With r²SCAN, we obtain for Sc3Cu2Zn9 (space group Immm) a mean Bader basin volume V_Bader of Sc of 11.8 Å3, a mean Bader basin volume V_Bader of Cu of 14.9 Å3 and a mean Bader basin volume V_Bader of Zn of 17.0 Å3.
Calculations on RbTl(HF₂)₂ (space group I422) with r²SCAN yield a mean Bader basin volume V_Bader of Rb of 24.8 Å3, a mean Bader basin volume V_Bader of Tl of 28.9 Å3, a mean Bader basin volume V_Bader of H of 0.9 Å3 and a mean Bader basin volume V_Bader of F of 16.7 Å3.
Calculations on KNbOI₄ (space group C2) with r2SCAN+rVV10 yield a mean Bader basin volume V_Bader of K of 21.3 Å3, a mean Bader basin volume V_Bader of Nb of 12.7 Å3, a mean Bader basin volume V_Bader of O of 15.4 Å3 and a mean Bader basin volume V_Bader of I of 45.1 Å3.
With r²SCAN, we obtain for ZrNi₂Pt (space group Cmcm) a mean Bader basin volume V_Bader of Zr of 12.0 Å3, a mean Bader basin volume V_Bader of Ni of 12.4 Å3 and a mean Bader basin volume V_Bader of Pt of 19.4 Å3.
With r²SCAN, we obtain for La5O4(TeO3)2Br3 (space group C2/m) a mean Bader basin volume V_Bader of La of 19.2 Å3, a mean Bader basin volume V_Bader of Te of 19.5 Å3, a mean Bader basin volume V_Bader of Br of 37.8 Å3 and a mean Bader basin volume V_Bader of O of 14.7 Å3.
With r²SCAN, we obtain for Ca₃Al₄Si₂ (space group P6̄2m) a mean Bader basin volume V_Bader of Ca of 13.8 Å3, a mean Bader basin volume V_Bader of Al of 19.7 Å3 and a mean Bader basin volume V_Bader of Si of 33.9 Å3.
With r2SCAN+U, we obtain for 1T-Li₂NiO₂ a mean Bader basin volume V_Bader of Li of 2.7 Å3, a mean Bader basin volume V_Bader of Ni of 9.1 Å3 and a mean Bader basin volume V_Bader of O of 13.6 Å3.
With r2SCAN+rVV10, we obtain for CsEuAt₃ (space group Cmcm) a mean Bader basin volume V_Bader of Cs of 40.7 Å3, a mean Bader basin volume V_Bader of Eu of 23.1 Å3 and a mean Bader basin volume V_Bader of At of 60.0 Å3.